Simulation summary

H-passivated Si(100)-2×1 surface made up of H–Si–Si–H dimers, band of the Si-H stretch of SiH bonded to three Si (one mode per cell) at the reacting site after the step Si-H* + HfI4 → Si-HfI3* + HI, simulation cell of 1.2 nm² by rev-vdW-DF2 (remark: the product may have lower forms) → average length of the bonds undergoing the stretching vibration 1.502 Å
a-InGaZnO4, Zn atom (bonded to 3 O; 2.84 Å from the defect) at interstitial H (charge +1; as a hydroxyl; nearest metals In at 2.6 Å, Ga at 2.7 Å, Zn at 2.7 Å, Zn at 2.8 Å and Ga at 3.0 Å) by DFT (r2SCAN) (remark: such values missed their lab check; a learned potential made the glass) → ⁶⁷Zn quadrupolar coupling constant C_Q 55.6 MHz, quadrupole asymmetry parameter η 0.17
hydrogenated amorphous silicon carbide (a-SiC:H, 42 at.% H, Si40C44H60 cell), reaction Si-C + H2O → Si-OH + H-C of one molecule with one Si-C bond, single typical site, bond length 1.88 Å, first shell of target Si: 4 C, of leaving C: 2 H and 2 Si, angles to the bond at C: 107°, 108°, 111° by transition-state theory on r2SCAN+rVV10 (remark: not checked against measurements; the glass is a bond-switching model; no tunnelling or back reaction) → decadic logarithm of the kinetic prefactor in s⁻¹ with the zero-point vibrational term at 25 °C 13.0, intrinsic rate constant at 400 °C with the molecule in place at the bond (log10 of the value in s⁻¹) -10.1, decadic logarithm of the rate in s⁻¹, normalised per bond, with the dissolved molecules in equilibrium with 1 bar of gas at 400 °C -13.4, decadic logarithm of the kinetic prefactor in s⁻¹ with the zero-point vibrational term at 400 °C 11.9, intrinsic rate constant at 900 °C with the molecule in place at the bond (log10 of the value in s⁻¹) -1.1, decadic logarithm of the rate in s⁻¹, normalised per bond, with the dissolved molecules in equilibrium with 1 bar of gas at 900 °C -5.3
polar orthorhombic (Pca21) HfO2 with Al on 6.25% of the cation sites and Ta on 6.25% of the cation sites, stress-free, one quasi-random Hf28Al2Ta2O64 cell, uniform polarization reversal with oxygen crossing the cation planes, through Pbcm by DFT (LDA) (remark: not checked against measurements) → activation barrier for ferroelectric switching 153.8 meV per formula unit, energy difference between the reversed and initial states at fixed dopant positions 2.1 meV per formula unit, spontaneous polarisation along c, taken as half the switched charge 72.1 μC cm⁻²
Al2Sc (space group Fd-3m), random substitution of scandium by aluminum, Sc-site fraction 18%, overall site fraction 5.9/100, no phonons, direction-averaged by LDA + Kubo-Greenwood on PBEsol geometries (remark: not checked against measurements) → residual resistivity ρ0 71.9 μΩ-cm, ratio of residual resistivity ρ0 to defect content 12 μΩ cm per % of sites
densified a-SiO2, reaction Si-O + HF → Si-F + H-O of one molecule with one Si-O bond, single site picked for low TS energy, d(Si–O) = 1.65 Å, attacked Si coordination 4 O, leaving O coordination 2 Si, ∠Si–O–Si = 124°, results at the TS by r2SCAN+rVV10 (remark: the glass is a bond-switching model) → imaginary wavenumber ν̃‡ with the spectator glass atoms fixed 368 cm⁻¹, distance of the departing oxygen atom from the attacked silicon atom 1.78 Å, Si–F distance (attacked atom to the molecule's F) 1.96 Å, distance d(F–H) between the molecule's F and the H being transferred 1.10 Å, leaving O–transferred H separation 1.27 Å
wurtzite AlN (space group P6_3mc), phosphorus incorporated on the aluminum sublattice (PAl), defect charge q = 0, n_def = 1 × 10^20 cm^-3, orientation-averaged by PBEsol (partly with r2SCAN force constants) + T-matrix and Boltzmann transport (remark: the same calculation in r2SCAN missed its lab check) → LTC at 300 K with the defect modelled solely by its mass difference ΔM 307 W/(m K), κ_lat at 300 K with the defect modeled as a pure force-constant perturbation 125 W/(m K)
gas-phase fragmentation of SnCl3(NiPr2)⁺ to Cl⁺ and neutral SnCl2(NiPr2) by ωB97M-V//ωB97X-D3(BJ) (remark: not checked against measurements; the ion is at best metastable) → ΔE_diss(0 K) 8.38 eV
Ir(211) with adsorbed PO by rev-vdW-DF2 → adsorbate net charge from Bader charge analysis -0.03 e, work function change upon adsorption at one adsorbate per 1.09 nm² 0.44 eV, harmonic ν_max of the adsorbate 1143 cm⁻¹
bare Pt(111), one impact of a neutral 6.8 eV Xe atom, incident at 30° from the normal, on a line that passes 0.68 Å from Pt at the top and 1.95 Å from Pt at the top, slab at 0 K by r2SCAN molecular dynamics (remark: not checked against measurements; one trajectory, not a mean) → Xe kinetic energy after reflection 2.16 eV, reflected Xe energy as a percentage of its incident energy 31.8 %, outgoing angle of the reflected xenon atom with respect to the surface normal 44 °, θ_scat of reflected Xe (measured from the incident direction) 111 °
monoclinic HfO2, carbon incorporated on the oxygen sublattice (CO), at the O site with 3 Hf neighbors (average distance 2.08 Å), spin moment 0 μB in the +2 charge state and 1 μB in the +1 charge state, with the +2 charge state in a metastable structure by HISS (remark: one charge is never the lowest (negative U); the spin is unsure; a lower electronic state was found; such values missed their lab check) → emission linewidth at 0 K for electron capture by the +2 charge state 0.57 eV
gaseous Mo(NtBu)2(NMe2)2, name: bis(tert-butylimido)bis(dimethylamido)molybdenum by B2GP-PLYP-D3(BJ)//ωB97X-D3(BJ) (remark: not checked against measurements; spin-contaminated) → vertical ionization potential 7.08 eV
NO adsorbed on Si-terminated PtSi(011) (axes b < a < c) by rev-vdW-DF2 → shortest interfacial N–Si bond, adsorbate N to surface Si 1.82 Å, shortest interfacial N–Pt bond, adsorbate N to surface Pt 2.32 Å, shortest interfacial O–Si bond, adsorbate O to surface Si 1.72 Å, adsorbate N–O bond length 1.48 Å
polar Pca2₁ HfO2 with cation-site Al and anion-site F fractions of 3.12% and 1.56% respectively, unstressed, one Hf31AlO63F SQS, uniform polarization inversion, SA-type oxygen displacement across the cation planes, Pbcm structure on the path by r2SCAN+rVV10 (remark: not checked against measurements) → activation barrier for ferroelectric switching 159.1 meV per formula unit, energy difference between the reversed and initial states at fixed dopant positions 0.0 meV per formula unit, spontaneous polarisation along c, taken as half the switched charge 69.8 μC cm⁻²
In-Ga-Zn oxide (amorphous, 4:1:1 metal atomic ratio), In atom (bonded to 4 O and 1 H; to 5 O without the defect; 2.23 Å from the defect) at an O vacancy holding one H (charge +1; as H on metal; the missing O was bonded to 3 In and 1 Ga; nearest metals In at 2.1 Å, Ga at 2.2 Å, In at 2.3 Å, In at 2.7 Å and Zn at 3.0 Å) by DFT (r2SCAN) (remark: not checked against measurements; a learned potential made the glass; without the cell's charged background, about 0.2 eV higher per unit of positive charge; with the core hole its sign may differ) → In 1s binding energy shift in the initial-state approximation, relative to the In mean in the pristine film 0.33 eV, initial-state In 1s core-level binding energy shift relative to the same atom in the defect-free structure 0.38 eV
clean NiSi(010) slab (Miller indices referred to the Pnma cell with b shortest), S atom (in F3S; bonded to 3 F, and to Ni of the surface) of reacted SF6 (split into F3S (on Ni) and 3 × F (on Si)), coverage 0.89 × 10¹⁴ cm⁻² by r2SCAN on r2SCAN+rVV10 geometries (remark: the thin slab distorts; the surface is metastable, as it has a lower form; other products may be lower) → ground-state Bader charge of S 2.07 e, Bader charge on core-ionised S, counting the hole's positive charge 1.32 e, adsorbate's uptake of Bader electrons in response to core ionisation (overstates the charge transfer) 1.17
In-Ga-Zn oxide (amorphous, 1:2:1 metal atomic ratio), Ga atom (with a share of the trapped electrons; neighbours O at 1.84, 1.86 and 1.91 Å; nearest metal Zn at 2.57 Å; 1.65 Å from the defect) at an O vacancy (charge 0; the missing O was bonded to 2 Ga and 1 Zn; nearest metals Zn at 1.6 Å, Ga at 1.6 Å, Ga at 1.6 Å, Ga at 3.1 Å and Ga at 3.3 Å) by HSE06 on r2SCAN geometries (remark: such values missed their lab check; a learned potential made the glass) → ⁷¹Ga QCC (C_Q) 17.3 MHz, quadrupole asymmetry parameter η 0.69
β-Si3N4(0001) at surface densities of 6.0 F nm⁻² and 6.0 NH nm⁻², etch step (*N)2(*NH)SiF + CHF3(g) → (*N)2SiF2···*NH(CHF2) (CHF3 adding across the Si-N back bond (to *NH)), in-plane cell area of 1.50 nm² by RPBE//r2SCAN+rVV10 (remark: r2SCAN+rVV10 missed its lab check on barriers) → activation barrier relative to the adsorbed reactants 4.22 eV, ΔETS vs. isolated reactants 4.47 eV, reverse barrier height 0.19 eV, ΔE‡_overall (maximum of Ej − Ei with state j after state i) 4.47 eV
amorphous In-Ga-Zn oxide (In:Ga:Zn = 3:2:1), In atom (bonded to 5 O; 2.59 Å from the defect) at interstitial H (charge +1; as a hydroxyl; nearest metals In at 2.4 Å, In at 2.6 Å, Ga at 2.6 Å, Ga at 2.6 Å and Zn at 2.7 Å) by LAK on r2SCAN geometries (remark: such values missed their lab check, which had only other elements; a learned potential made the glass) → ¹¹⁵In quadrupole coupling C_Q (eQV_zz/h) -211 MHz
clean Mo(110) surface, surface Mo atom (bonded to 10 Mo, and to C of the adsorbate; level with the adsorbate-free surface's top heavy atom; one of 3 alike) beside reacted AlMe2(OiPr) (split into C4H10AlO (on Mo) and CH3 (on Mo)), coverage 0.89 × 10¹⁴ cm⁻² by r2SCAN ΔSCF on r2SCAN+rVV10 geometries (remark: its lab check passed, but had no case like this; other products may be lower) → Fermi-referenced Mo 3d5/2 XPS binding energy calibrated to a single measured peak 227.75 eV, XPS chemical shift of Mo 3d5/2 from the substrate component -0.14 eV, Mo 3d5/2 initial-state shift vs. the substrate line 0.00 eV, ΔBE_final(Mo 3d5/2) vs. substrate peak -0.14 eV
sinoite (N2OSi2), zinc incorporated on the silicon sublattice (ZnSi), total spin moment of 1 μB in the -1 charge state and 0 μB in the -2 charge state by hybrid DFT (HSE06) → (2−/−) thermodynamic transition level above the valence band edge 1.91 eV, (2−/−) thermodynamic transition level below the conduction band edge 4.69 eV
the gas-phase dissociation BCl2(OMe) → BCl(OMe) + Cl by CCSD(T)//ωB97X-D3(BJ) (remark: not checked against measurements) → BDE at 0 K 5.13 eV
Si-site W in free-standing WSi2N4 single layer by hybrid DFT (HSE06) (remark: such sites, shapes and spins missed their lab check) → M_tot (spin only, q = +1) 1 μ_B, M_tot (spin only, q = 0) 2 μ_B, M_tot (spin only, q = -1) 3 μ_B, M_tot (spin only, q = -2) 2 μ_B
Al(CH3CH(CH2)CH3) adsorbed on Al-terminated Al3Ta(110) by RPBE//rev-vdW-DF2 (remark: the same calculation in rev-vdW-DF2 missed its lab check) → E_f [reference phases: Al(s), CH4(g), H2(g)] 3.42 eV